{"formula": "Ir2CoPtGe4Si4", "sg": "P2/m", "xc": "DFT-LDA", "remark": "doubtful: it includes the strain energy of another functional's geometry", "energy relative to the composition-weighted average of IrPtGe₂Si₂ and IrCoGe₂Si₂ in their R-3m forms [meV/atom]": 5.045}